rev-vdW-DF2 predicts that the reaction Hf(CH3)2(Cp)* → Hf(CH3)(Cp)* + CH3* on Hf/N-terminated HfN(100) (remark: the saddle has no imaginary mode on a rigid slab) has a length of the breaking Hf-C bond in the transition state of 3.45 angstrom, a net Bader charge of the adsorbate at the transition state of -0.66 e and a zero-point vibrational energy correction to the forward reaction barrier of -0.05 eV.